Computed values

Task: estimate the MACE-MPA-0 (machine-learned potential) result for BaPbS₂O₈ (Pmc2₁).
Answer: formation energy -2.0 eV per atom

Q: What does r2SCAN meta-GGA give for a neutral Nᵢ center in soda niter (sodium nitrate) (30-atom simulation cell)?
A: The largest shift of a host atom is 1.000 Å.

Q: What does revTPSS give for Ga substituting for Ge in SiGeO4 (Cmmm) (1 in 4) (remark: doubtful: it includes the strain energy of another functional's geometry)?
A: The substitution energy is 1.2 eV.

Q: What does PBE+D3(BJ) give for a neutral Bi_Te center (next to 3 Bi) in MnBi₂Te₄ (R3̄m) (28-atom simulation cell)?
A: The mean outward shift of the defect site's first shell of neighbours is -0.090 Å and the largest shift of a host atom is 0.095 Å.

Task: estimate the rVV10 result for a sheet of GaAsP2Se6 (R3) (2 layers).
Answer: mean distance to the nearest neighbour 2.384 Å, height between the outermost atoms 10.27 Å and mean spacing of the layers 6.668 Å

Q: What does HSE06 hybrid DFT give for a Bi_Se center (site 4 of 5) in a sheet of Sn₃SSe₅ (1 of 15 replaced) (remark: doubtful)?
A: The electron affinity is 5.3 eV.

Measurements on NbC (Fm-3m) find a mean surface energy of 2.35 J/m².
Q: What does DFT-LDA give for the (110) surface of NbC (F-43m) (3.4 Å film)?
A: The surface energy is 2.5 J/m².

Q: What does PET-OMat-S (machine-learned potential) give for CeMn₂Ge₂ (I4/mmm)?
A: The volume is 17 Å³ per atom.

Q: What does PET-OMat-S (machine-learned potential) give for a neutral V_C center (site 1 of 6) in TiSi₅C₆ (P3m1) (48-atom simulation cell, with respect to the elemental phases)?
A: The formation energy is 1.7 eV.

Q: What does MS2 give for OsRuAl4 (C2/m) (remark: doubtful: the gap is so narrow that the bands may be inverted)?
A: The hole mass (harmonic mean over directions) is 0.225 m_e.

Task: estimate the r2SCAN meta-GGA result for the (110) surface of LiIrGa2 (Fm-3m) (10.6 Å film).
Answer: density of states within about 0.2 eV of the Fermi level 0.384 states/eV per atom

In experiments on NaInSi2O6 (C2/c), the density is 4.13 g/cm³ (pyroxene, calculated from X-ray cell).
Task: estimate the DFT (PBE) result for NaInSi2O6 (C2/c).
Answer: lattice constant a 10.08 Å, lattice constant b 9.272 Å, lattice constant c 5.449 Å, density 3.970 g/cm³, mean distance to the nearest neighbour 1.756 Å and β of the conventional cell 107.6 °

Q: What does GFN1-xTB (tight binding) give for Ge15P (Fmm2) (middle pair)?
A: The density of states within about 0.4 eV of the Fermi level is 0.081 states/eV per atom and the interaction energy of the pair (negative for attraction) is -0.380 eV.

Task: estimate the r2SCAN+rVV10 result for the (11-20) surface of CuPt-ordered GaAlAs2 (R3m) (4.0 Å film).
Answer: electron affinity 3.7 eV

Q: What does vdW-DF-cx give for ordered Cs₂Zn₀.₅Hg₀.₅Cl₄ (Pm) (remark: doubtful: it includes the strain energy of another functional's geometry)?
A: The formation energy is -1.7 eV per atom.

Q: What does DFT (PBEsol) give for a (112̄0)-oriented ordered Sc₀.₅In₀.₅N surface (R3̄m) (film thickness 6.6 Å)?
A: The electron affinity is 4.1 eV.

Q: What does DFT (PBEsol) give for TaTiSi2 (R-3m)?
A: The density of states within about 0.4 eV of the Fermi level is 0.551 states/eV per atom.

Task: estimate the DFT (PBE) result for a neutral V_Ge center (site 1 of 7) in ordered Sn₀.₁₂₅Ge₀.₈₇₅ (R3m) (Sn-rich limit, 32-atom supercell) (remark: doubtful: it includes the strain energy of another functional's geometry).
Answer: formation energy 0.7 eV

Q: What does r2SCAN+rVV10 give for a (101̄0) slab of FePd (iron palladium) (P6₃/mmc) (film thickness 9.3 Å) (remark: doubtful: it includes the strain energy of another functional's geometry)?
A: The surface energy is 1.9 J/m².

Task: estimate the MACE-MPA-0 (machine-learned potential) result for AlIn2Ga5As8 (Cm).
Answer: bulk modulus 60 GPa

Q: What does SCAN give for a neutral N vacancy in WN (P3m1) (under +1% of biaxial strain in the (0001) plane, 36-atom cell, W-rich) (remark: doubtful: it includes the strain energy of another functional's geometry)?
A: The formation energy is -0.6 eV.

Task: estimate the DFT-LDA result for a (110)-oriented V₂MnFe surface (P4/mmm) (film thickness 8.0 Å) (remark: doubtful: it includes the strain energy of another functional's geometry).
Answer: surface energy 3.1 J/m²

Task: estimate the HSE06@PBE result for the (10-10) surface of CsTlI2 (P-3m1) (9.0 Å film).
Answer: calculated smallest direct gap 3.784 eV

Q: What does PBE+D4 give for a (112̄0)-oriented InGaNSb surface (P3m1) (film thickness 3.9 Å)?
A: The electron affinity is 3.6 eV.

Task: estimate the HSE06@PBE result for a (0001)-oriented ordered Si₀.₅Sn₀.₅ surface (P6₃/mmc) (13.8 Å layer with hydrogen surface passivation).
Answer: electron affinity 3.8 eV

Task: estimate the AM05 result for a neutral Nᵢ center in β-silicon nitride (P6₃/m) (28-atom simulation cell).
Answer: net spin moment of the cell 1 μB and largest spin moment on one atom 0.429 μB

Q: What does r2SCAN+D3(BJ) give for a (112̄0)-oriented NaSnN surface (P6₃mc) (film thickness 8.3 Å) (remark: doubtful: it includes the strain energy of another functional's geometry)?
A: The surface energy is 1.1 J/m².

When Mo (bcc, Im-3m) is measured, the mean surface energy is 2.2 J/m².
Q: What does PET-OMat-S (machine-learned potential) give for a (111) slab of Mo (molybdenum) (Im3̄m) (film thickness 9.9 Å)?
A: The surface energy is 3.0 J/m².

Q: What does DFT-LDA give for O substituting for N (next to 6 Ti) in Zr2Ti3N5 (R-3m) (6.67% O)?
A: The density of states within about 0.4 eV of the Fermi level is 0.391 states/eV per atom.

Q: What does DFT (PBE) give for a (001)-oriented KNiS₂ surface (C2/c) (film thickness 10.2 Å)?
A: The work function is 4.8 eV.

Q: What does AM05 give for a neutral Coᵢ center in skutterudite cobalt triarsenide (Im3̄) (Co-rich limit, 32-atom supercell) (remark: doubtful: it includes the strain energy of another functional's geometry)?
A: The formation energy is 1.3 eV.

Q: What does DFT (PBEsol) give for Li₂BaGa₂ (I4/mmm)?
A: The density of states within about 0.2 eV of the Fermi level is 0.396 states/eV per atom.